Calculated properties

AlN(0001) with 0.75 ML NH2 and 0.25 ML NH3 on top Al sites, recoil ejection of NH3 from the surface, T = 0 K, supercell area 1.00 nm², outward normal recoil of the whole NH3 species, with its N atom 0.61 Å deeper than the topmost atom and 1 N–Al bond to the surface by r2SCAN molecular dynamics (remark: not checked against measurements) => estimated outward kinetic energy E_k retained by NH3 after ejection by a recoil of 2.762 eV 0.16 eV, estimated outward kinetic energy E_k retained by NH3 after ejection by a recoil of 2.924 eV 0.23 eV, estimated outward kinetic energy E_k retained by NH3 after ejection by a recoil of 3.74 eV 1.08 eV